First-principles data

## rutile VO2 (100), 4.6 Å thin film
PBEsol results
workfunction: 5.54 eV
measured: VO2 (P21/c): work function = 4.81 eV

## Ge4H, nanosheet, Br-terminated in place of the outermost H
PBE results
workfunction: 5.38 eV

## In2Te3 in R-3m, nanosheet, 2-layer
PBE+D3(BJ) results
workfunction: 5.18 eV

## Li4SrN2 (110) in I41/amd, 6.7 Å thin film
SCAN results
workfunction: 3.09 eV

## CoNiSi2 (110) in P4/mmm, 7.8 Å thin film
PBE results
workfunction: 4.77 eV

## GeSSe in P3m1, nanosheet, 2-layer
PBE+D3(BJ) results
remark: doubtful
workfunction: 5.48 eV

## PtTe2, (10-10)-oriented slab, thickness ≈ 14 Å
PBEsol results
workfunction: 4.85 eV

## PtPdGe2 (010) in Pmc21, 12.5 Å thin film
WC results
workfunction: 4.71 eV

## ScNbCo2Sb2 (11-20) in R3m, 6.3 Å thin film
LDA results
workfunction: 4.37 eV

## zinc-blende CoN (110), 6.0 Å thin film
PW91 results
workfunction: 5.13 eV

## PdAs2 in Pa-3, (001) surface, 11.9 Å film
LDA results
workfunction: 5.13 eV

## alpha-Hf (10-10), 13.7 Å thin film
r²SCAN results
workfunction: 3.91 eV
measured: Hf (P63/mmc): work function = 3.53 eV (Richardson plot, bulk metal, thermionic emission)

## HfTa2Si6, (001)-oriented slab, ~13 Å thick ({0001} of the parent hexagonal lattice)
PBE results
workfunction: 4.14 eV

## Ba3Al2Si2 (010) in Immm, 10.0 Å thin film
r²SCAN results
workfunction: 2.76 eV

## IrRhAl2 (110) in P4/mmm, 4.2 Å thin film
LDA results
workfunction: 5.20 eV

## WVS4, nanosheet
HSEsol results
remark: doubtful: this k-mesh is coarse for a metal
workfunction: 6.17 eV

## Al (311), 8.5 Å thin film
PBEsol results
workfunction: 4.21 eV
measured: Al (fcc, Fm-3m): work function = 4.08 eV

## Sc2Bi2As3I3 in C2/m, nanosheet, number of layers: 1
PBE+D3(BJ) results
workfunction: 5.01 eV

## simple cubic Ge (111), 4.6 Å thin film
PBE results
workfunction: 3.52 eV
measured: Ge (Fd-3m): work function = 4.8 eV (single crystal, (111) face, photoelectric)

## white tin (Sn), (110)-oriented surface, 10.5 Å thin film
PBE results
workfunction: 4.19 eV
measured: Sn (I41/amd): work function = 4.3 eV (clean surface)

## CuO (101) in P42/mmc, 5.0 Å thin film
PBE+D3(BJ) results
workfunction: 5.57 eV
measured: CuO (C2/c): work function = 5.34 eV (photoelectric threshold of semiconductor, surface possibly not fully clean)

## Heusler Ni2MnSn (110), 4.2 Å thin film
PBEsol results
workfunction: 4.43 eV

## Nb2MoSi6 (001) in C222, 6.5 Å thin film
PBEsol results
workfunction: 4.01 eV

## Pt2GeSi in P21/c, (001) surface, 3.7 Å film
PBEsol results
workfunction: 4.94 eV